r2SCAN meta-GGA run on Cr diffusion within the Σ5 symmetric tilt grain boundary with (310) boundary plane and [001] tilt axis in fcc Au (remark: this method missed its lab check; may depend on the cell's width; metastable, as the host can rebuild around the defect) finished: relative energy of the Cr interstitial or interstitialcy, referenced to the most stable Cr state there = 0.67 eV